| Compound | Space group | System | Theory | Remark | Result |
|---|---|---|---|---|---|
| rhombohedral Pt2CuIn4 | R-3m | - | PBEsol | - | formation energy -0.31 eV per atom |
| orthorhombic Sr2Cu3O5 | Cmmm | C_O defect (site 1 of 3), dopant: C, 5% | r2SCAN | - | lattice parameter a 3.865 Å; b 19.62 Å; c lattice constant 3.519 Å; ⟨d⟩ from the doped site to its 2 NNs 1.847 Å; per-atom volume change ΔV/V_0 1.535 % |
| (001) monoclinic ordered Zr0.5Ti0.5O2 surface | P21 | 5.1 Å thick film | SCAN | doubtful: it includes the strain energy of another functional's geometry | surface energy 2.48 J m⁻² |
| (100) tetragonal TaRh2Zn surface | I4/mmm | 8.1 Å thick film | WC | - | calculated energy gap 0.00 eV |